DFT results

formula	symmetry	system	method	remark	result
Ir₃Se₈	No. 148	-	PW91	doubtful	density of electronic states g(E) within roughly 0.4 eV on either side of the Fermi level 0.289 states/eV per atom
Ge₂SiC	No. 187	under 1.5 GPa	r2SCAN+D3(BJ)	-	unit-cell edge length a 3.646 Å; unit-cell edge length c 7.021 Å; mass density 3.808 g/cc; mean NN distance 2.105 Å; shortest Ge–neighbor distance in the first coordination shell 2.105 Å; maximum first-shell bond length around germanium 2.105 Å